Calculated properties

Zn5TeSe4 [I-4m2], (001) surface, ending in half a plane of Zn over Se, Zn, Se, Zn and Te; r²SCAN; surface relaxation Δz of the outer Zn atoms (relative to the slab center, outward positive) -1.19 Å
(001)-oriented SrSc4O6 surface [Cmcm, no. 63], terminated by a half-occupied layer of SrO over O; r²SCAN; surface relaxation Δz of the outer Sr atoms (relative to the slab center, outward positive) 0.22 Å; surface relaxation Δz of the outer O atoms (relative to the slab center, outward positive) -0.11 Å
(001)-oriented CaCu2O4 surface [Pmna, no. 53], terminated by a half-occupied layer of O over Cu; r²SCAN; surface relaxation Δz of the outer O atoms (relative to the slab center, outward positive) -0.23 Å
CaNiGa6 [P4/mmm], (102) surface, ending in Ga over 2 Ga; r²SCAN; surface relaxation Δz of the outer Ga atoms (relative to the slab center, outward positive) -0.34 Å